Crystal	Space group	System	Theory	Remark	Result
RhAg<sub>8</sub>	I4/mmm, tetragonal	-	rVV10	-	D(E) averaged from about 0.2 eV below to about 0.2 eV above E<sub>F</sub> 0.400 states/eV per atom
PtCuAl	F-43m	(110) surface, 6.1 Å film	vdW-DF-cx	-	D(E) averaged from about 0.2 eV below to about 0.2 eV above E<sub>F</sub> 0.316 states/eV per atom
TaNbVW (110) surface	F-43m, cubic	6.7 Å slab	HSE06 hybrid DFT	-	D(E) averaged from about 0.2 eV below to about 0.2 eV above E<sub>F</sub> 0.924 states/eV per atom
Hf<sub>6</sub>Sn<sub>2</sub>Ge (10-10) surface	P-62m, hexagonal	19.6 Å slab	DFT (PBEsol)	-	D(E) averaged from about 0.2 eV below to about 0.2 eV above E<sub>F</sub> 0.682 states/eV per atom
NbW<sub>4</sub>Mo	Amm2, orthorhombic	-	r2SCAN meta-GGA	-	D(E) averaged from about 0.2 eV below to about 0.2 eV above E<sub>F</sub> 0.400 states/eV per atom
Mg<sub>2</sub>LaAu<sub>4</sub>Zn (10-10) surface	R-3m, rhombohedral	5.2 Å slab	r2SCAN meta-GGA	-	D(E) averaged from about 0.2 eV below to about 0.2 eV above E<sub>F</sub> 0.488 states/eV per atom
CaAuZn<sub>3</sub>	Cmcm, orthorhombic	-	DFT (PBEsol)	-	D(E) averaged from about 0.2 eV below to about 0.2 eV above E<sub>F</sub> 0.425 states/eV per atom
Nb2VC2	-	(001) film, about 11 Å thick (on the ordered crystal's own axes)	HSE06 hybrid DFT	-	D(E) averaged from about 0.2 eV below to about 0.2 eV above E<sub>F</sub> 0.457 states/eV per atom
LaYAl<sub>2</sub> (110) surface	P4/mmm, tetragonal	20.6 Å slab	r2SCAN meta-GGA	-	D(E) averaged from about 0.2 eV below to about 0.2 eV above E<sub>F</sub> 0.470 states/eV per atom
IrCu<sub>3</sub>Al<sub>6</sub> (11-20) surface	P3m1, trigonal	8.3 Å slab	DFT (PBEsol)	-	D(E) averaged from about 0.2 eV below to about 0.2 eV above E<sub>F</sub> 0.280 states/eV per atom
Sc<sub>4</sub>TiIn<sub>5</sub> (110) surface	P4/mmm, tetragonal	8.8 Å slab	HISS	-	D(E) averaged from about 0.2 eV below to about 0.2 eV above E<sub>F</sub> 0.320 states/eV per atom; degree of spin polarisation around E<sub>F</sub> -17.50 %; maximum local spin moment 1.493 μB
HgSbAs	R3m, rhombohedral	-	TM	-	D(E) averaged from about 0.2 eV below to about 0.2 eV above E<sub>F</sub> 0.295 states/eV per atom; Fermi velocity averaged over the Fermi surface 7.831 10⁵ m/s
Ti<sub>2</sub>Bi (100) surface	I4/mmm, tetragonal	10.2 Å slab	BEEF-vdW	-	D(E) averaged from about 0.2 eV below to about 0.2 eV above E<sub>F</sub> 1.589 states/eV per atom
V<sub>5</sub>Mo<sub>4</sub> (110) surface	I4/mmm, tetragonal	6.4 Å slab	optPBE-vdW	-	D(E) averaged from about 0.2 eV below to about 0.2 eV above E<sub>F</sub> 1.255 states/eV per atom
HfIn2	Cmmm	(010) surface, 6.7 Å film	AM05	doubtful	D(E) averaged from about 0.2 eV below to about 0.2 eV above E<sub>F</sub> 0.505 states/eV per atom
FeCoPt<sub>2</sub> (100) surface	I4/mmm, tetragonal	3.8 Å slab	r2SCAN meta-GGA	-	D(E) averaged from about 0.2 eV below to about 0.2 eV above E<sub>F</sub> 0.591 states/eV per atom; degree of spin polarisation around E<sub>F</sub> -48.96 %; maximum local spin moment 3.333 μB
Sr<sub>2</sub>PdNiAs<sub>4</sub> (010) surface	Amm2, orthorhombic	11.1 Å slab	vdW-DF3-opt2	-	D(E) averaged from about 0.2 eV below to about 0.2 eV above E<sub>F</sub> 0.570 states/eV per atom
TiAg<sub>2</sub> (10-11) surface	P6/mmm, hexagonal	6.7 Å slab	HSE06 hybrid DFT	-	D(E) averaged from about 0.2 eV below to about 0.2 eV above E<sub>F</sub> 0.668 states/eV per atom
TaNb<sub>2</sub>C<sub>2</sub> (11-20) surface	R-3m, rhombohedral	9.4 Å slab	rev-vdW-DF2	-	D(E) averaged from about 0.2 eV below to about 0.2 eV above E<sub>F</sub> 0.613 states/eV per atom
Nb<sub>8</sub>V<sub>2</sub>Mo	-	film with its surfaces parallel to the (100) planes, with a thickness of about 8 Å, orientation given in the ordered crystal's own axes	HSE06 hybrid DFT	-	D(E) averaged from about 0.2 eV below to about 0.2 eV above E<sub>F</sub> 0.929 states/eV per atom
RhAuCuZn	F-43m	(110) surface, 10.6 Å film	rMS-RPBEl	-	D(E) averaged from about 0.2 eV below to about 0.2 eV above E<sub>F</sub> 0.379 states/eV per atom
MgScAu<sub>2</sub>	-	film with its surfaces parallel to the (110) planes, thickness ≈ 9 Å, Cu substituted for the outermost Au	mBEEF	-	D(E) averaged from about 0.2 eV below to about 0.2 eV above E<sub>F</sub> 0.540 states/eV per atom
CuFeSb	-	film with its surfaces parallel to the (11-20) planes, thickness ≈ 8 Å, Ag substituted for the outermost Cu	r2SCAN meta-GGA	-	D(E) averaged from about 0.2 eV below to about 0.2 eV above E<sub>F</sub> 0.456 states/eV per atom; degree of spin polarisation around E<sub>F</sub> -15.15 %; maximum local spin moment 3.041 μB
Hf<sub>3</sub>PtCu<sub>2</sub>Zn<sub>3</sub>	P-62m, hexagonal	-	r2SCAN+SOC	-	D(E) averaged from about 0.2 eV below to about 0.2 eV above E<sub>F</sub> 0.672 states/eV per atom